Relaxed structures from a DFT study of Mg on Ti's site next to a vacancy of O in TiO2 (P42/mnm)

They can include metastable forms, forms that only their symmetry keeps from distorting, and reference structures, such as a clean host or a free molecule. Many lattices were held, and may come from another functional. Learned potentials proposed many of the starting structures, and made any amorphous part.

A supercell with the defect (1 Mg, 95 O and 47 Ti atoms), relaxed in r2SCAN:
143
Lattice="0 9.1924 8.8595 9.1924 0 -8.8595 0 9.1924 -8.8595" pbc="T T T"
O 7.793 7.863 -14.78
O 8.305 5.515 -13.288
O 5.502 8.299 -13.294
O 8.328 10.058 -13.272
Ti 6.968 11.431 -13.312
Ti 9.186 4.603 -11.813
O 7.797 7.797 -11.797
Ti 4.579 9.188 -11.815
O 6.012 10.581 -11.828
O 7.799 12.369 -11.823
Ti 9.176 13.79 -11.814
Ti 9.173 9.214 -11.677
O 8.284 5.484 -10.319
Ti 6.904 6.908 -10.327
O 5.492 8.296 -10.334
O 3.693 10.085 -10.342
O 8.286 10.093 -10.295
Ti 6.869 11.472 -10.339
O 5.508 12.869 -10.32
O 8.3 14.693 -10.342
O 5.972 6.011 -8.859
O 3.168 7.806 -8.862
O 7.793 7.79 -8.851
Ti 4.586 9.177 -8.858
O 5.99 10.589 -8.859
O 3.207 12.388 -8.858
O 7.789 12.39 -8.863
Ti 9.178 13.768 -8.858
O 5.997 15.179 -8.862
O 7.839 3.126 -8.806
Ti 6.687 2.506 -7.393
O 5.435 3.757 -7.392
O 3.666 5.526 -7.373
O 8.273 5.475 -7.384
Ti 6.887 6.884 -7.368
Ti 2.22 6.967 -7.389
O 5.484 8.294 -7.382
O 3.686 10.081 -7.376
O 8.292 10.091 -7.379
Ti 2.268 11.458 -7.403
Ti 6.881 11.503 -7.38
O 5.497 12.886 -7.38
O 8.302 14.697 -7.376
Ti 6.918 16.106 -7.4
O 0.865 8.328 -7.301
O 6.068 1.358 -5.964
O 7.835 3.124 -5.964
O 3.192 3.219 -5.909
Ti 4.522 4.651 -5.887
O 1.403 6.001 -5.882
O 5.971 5.998 -5.909
O 3.195 7.794 -5.884
O 7.787 7.785 -5.909
Ti 4.603 9.203 -5.906
Ti 9.185 9.174 -5.862
O 1.326 10.589 -5.921
O 5.994 10.594 -5.902
O 3.198 12.373 -5.891
O 7.794 12.394 -5.906
Ti 4.584 13.78 -5.895
O 6.011 15.185 -5.894
Ti 0.162 9.02 -5.706
O 5.509 3.683 -4.462
O 3.718 0.911 -4.445
Ti 2.296 2.302 -4.406
O 0.897 3.701 -4.424
O 3.714 5.482 -4.396
O 8.276 5.47 -4.445
Ti 2.396 6.847 -4.409
Ti 6.869 6.879 -4.404
O 5.49 8.296 -4.423
O 3.679 10.083 -4.429
O 8.293 10.095 -4.448
Ti 2.292 11.502 -4.428
Ti 6.928 11.498 -4.436
O 0.888 12.878 -4.434
O 5.509 12.879 -4.434
O 3.711 14.674 -4.437
Ti 2.345 16.048 -4.431
Ti 6.87 16.079 -4.432
O 0.947 8.244 -4.325
O 3.213 3.196 -2.956
O 5.994 5.98 -2.951
O 7.787 7.784 -2.972
Ti 4.612 9.227 -2.953
O 5.99 10.601 -2.952
O 3.194 12.384 -2.965
O 1.413 15.152 -2.988
O 6.002 15.188 -2.962
O 3.225 16.968 -2.981
Ti 4.679 4.51 -2.942
O 1.416 5.983 -2.941
O 3.214 7.783 -2.935
O 1.396 10.586 -2.935
O 7.79 12.4 -2.948
Ti 4.673 13.716 -2.933
O 0.951 17.424 -1.632
O 0.896 3.7 -1.479
O 3.711 5.478 -1.476
Ti 2.321 6.859 -1.482
O 5.5 8.304 -1.48
O 3.714 10.107 -1.459
O 8.292 10.09 -1.546
Ti 6.992 11.389 -1.465
Ti 2.3 11.498 -1.465
O 0.895 12.892 -1.474
O 3.688 14.692 -1.52
Ti 2.243 16.101 -1.5
Ti 2.282 2.291 -1.443
Ti 6.92 6.931 -1.444
O 0.903 8.287 -1.448
O 5.484 12.899 -1.444
Ti 4.495 13.894 -0.06
Mg 0.114 18.275 -0.101
O 1.395 1.437 0.01
Ti 0.011 4.593 0.002
Ti 4.581 4.622 0.017
O 1.404 5.987 0.007
O 3.206 7.789 0.006
O 7.757 7.8 0.016
Ti 4.595 9.175 0.002
O 1.402 10.591 0.005
O 3.18 12.414 0.003
O 1.382 15.211 0.003
Ti 0.011 9.185 0.079
O 6.068 10.548 0.055
O 0.919 3.716 1.479
O 3.701 5.492 1.484
Ti 2.3 6.898 1.477
O 0.908 8.285 1.486
O 5.476 8.273 1.478
O 3.716 10.11 1.475
Ti 2.296 11.486 1.494
O 0.895 12.897 1.477
O 1.402 5.985 2.942
O 3.207 7.79 2.943
Ti 4.604 9.184 2.95
Ti 0.02 4.599 2.95
O 1.405 10.595 2.95
Ti 0.02 13.812 2.954
O 0.907 8.283 4.402
Ti 0.017 9.178 5.907
O 1.408 10.595 5.892
